GGA-PBEsol gives NaLiPtH4 (I-4m2) (remark: doubtful: it includes the strain energy of another functional's geometry) a ΔE_mix vs. I4/mmm Na2PtH4 and I4/mmm Li2PtH4 of 26.64 meV atom⁻¹.